Computed values

| Formula | Symmetry | Functional | Lowest zone-center optical phonon frequency (negative if imaginary) [1/cm] |
|---|---|---|---|
| CaAu2Si2 | I4/mmm | hybrid DFT (HSE06) | 46.48 |